Crystal  Space group  System  Method  Remark  Static dielectric constant κ
tetragonal YNbO4  I41/amd, no. 141  lattice parameters set to YVO4 values  r2SCAN+D3(BJ)-ATM  -  9.7
rhombohedral ordered Rb0.8K0.2H  R-3m, no. 166  -  DFT (r2SCAN)  -  7.5
tetragonal SrGaAlS4  P4/nbm, no. 125  lattice parameters set to SrGaAlSe4 values  DFT (r2SCAN)  -  11.2
rhombohedral SnHfO3  R3m, no. 160  -  DFT (PBEsol)  -  25.5
Hf2N2Se  Immm  -  DFT (PBEsol)  -  25.1
orthorhombic Li2SnO3  Cmmm, no. 65  -  r2SCAN+D3(BJ)-ATM  -  10.5
monoclinic ordered YAgSe1.5S0.5  Cm, no. 8  pressure: 8 GPa  DFT (r2SCAN)  -  14.4
tetragonal Li6S2Se  I4/mmm, no. 139  (001) in-plane biaxial strain of +1.5%, no out-of-plane cell relaxation  DFT (PBEsol)  -  8.0
tetragonal ordered Cs0.25K0.75H  I4/mmm, no. 139  (001) in-plane biaxial strain of +2.4%, no out-of-plane cell relaxation  DFT (r2SCAN)  -  14.0
Cs2LiAlCl6  P-3m1  -  DFT (PBEsol)  -  7.5
tetragonal Zn2PBr  P-4m2, no. 115  -  DFT (PBEsol)  -  11.4
rhombohedral Ga3ScO6  R-3, no. 148  -  DFT (PBEsol)  -  36.2
RbKCaSnO4  P2/m  +3% biaxial strain in the (001) plane, other dimensions held  DFT (PBEsol)  -  14.7
AgAl2S3I  Cm  -  DFT (PBEsol)  -  7.6
tetragonal Na2MgSnSe4  I-4, no. 82  pressure: 1 GPa  DFT (r2SCAN)  -  8.2
Y2SSeH2  P-3m1  -  DFT (r2SCAN)  -  15.2
tetragonal ordered AlP0.8Sb0.2  I-4, no. 82  -  DFT (PBEsol)  -  11.4
Be3HgTe4  P-43m  -3% biaxial strain in the (110) plane  DFT (r2SCAN)  doubtful  10.7
rhombohedral LiLu2NbO6  R3, no. 146  -  DFT (r2SCAN)  -  16.0
tetragonal Rb2BeO2  I4/mmm, no. 139  -  DFT (PBEsol)  -  7.3
orthorhombic CdBe2S2Se  C222, no. 21  -  DFT (r2SCAN)  -  16.6
tetragonal Rb2MgSiTe4  I-42m, no. 121  -  DFT (PBEsol)  -  9.0
Rb2Li2Cd2SeS3  C2  -  DFT (r2SCAN)  -  10.3
RbNaZnSe2  I-4m2  -  DFT (PBEsol)  -  15.9
monoclinic Rb2SnHg2Te4  C2/m, no. 12  -  DFT (PBEsol)  doubtful  32.6
rhombohedral ordered Ga0.8Al0.2P  R3m, no. 160  -  DFT (PBEsol)  -  12.2
monoclinic NaHClBr  Cm, no. 8  (100) in-plane biaxial strain of +1.5%, no out-of-plane cell relaxation  DFT (r2SCAN)  -  6.6
trigonal HfTi2SiC4  P3m1, no. 156  -  DFT (PBEsol)  doubtful  27.2
monoclinic CsInSe2  C2/c, no. 15  -  DFT (PBEsol)  -  9.7
monoclinic RbKAuP  P21/m, no. 11  -  DFT (PBEsol)  doubtful  13.1
cubic Zr4Rh4Bi3Sb  P-43m, no. 215  -  DFT (r2SCAN)  doubtful  23.5
NaLiAg2HfS4  P-42m  +2% biaxial strain in the (001) plane, other dimensions held  DFT (PBEsol)  -  7.0